crystal  space group  system  functional  theoretical band gap [eV]
Rb2CaMgF6  Fm-3m  P = 3 GPa  HSE  9.41